Computed values

formula, symmetry, functional, result
Sr2Au6Ga, Fm-3m, DFT (r2SCAN), λ at the reflectance dip 670 nm; reflectivity at the dip wavelength 58 %
Na2YCdF8, Pmmm, DFT (r2SCAN), μ_0M_s 0.075 T; spin polarization at EF -99 %
K2CrH2F8, P21/c, r²SCAN+U, "bandgap pressure coefficient αP -5.2 meV/GPa; calculated derivative of the band gap with respect to ln V 0.10 eV; calculated aV (lowest direct gap) 0.10 eV; volume dependence of the magnetic moment, ∂ln m/∂ln V 0.02; bulk modulus (K) 18.4 GPa"
La5Cu4GaAl15, I4mm, DFT (r2SCAN), DOS(EF) 0.22 per eV per atom